[TASK on r2SCAN+rVV10 geometries] 2H-phase MoTe₂ (P63/mmc) with 4.17% Nb-for-Mo substitution (dopant concentration 5.4×10²⁰ cm⁻³), bulk layered compound, periodic impurities in the neutral charge state, lattice vectors from r2SCAN+rVV10 before doping, SOC off (remark: not checked against measurements): number of free holes per dopant atom = 1
[TASK on r2SCAN geometries] BAs (F-43m) with Cd on 3.12% of the B sites (1.1×10²¹ cm⁻³), periodic array of neutral dopants, at the undoped r2SCAN lattice, no spin-orbit coupling (remark: not checked against measurements; one dopant per cell can't show mixed charge states): number of free holes per dopant atom = 1